Calculated properties

| Formula | System | Functional | eQV_zz/h for ³⁵Cl [MHz] | Voronoi spin population of the atom [electrons] |
|---|---|---|---|---|
| 4H-silicon carbide | complex of carbon on the silicon site and chlorine incorporated on the carbon sublattice, 4H polytype, charge 0, spin 1/2, on the hexagonal site of C and the quasi-cubic site of Si, about Cs symmetry, nucleus: Cl with 3 Si at 2.18 to 2.51 Å, part of the defect, 2.51 Å from the atom with the most spin | DD-PBE0 on HSE06 geometries | 26.0 | 0.019 |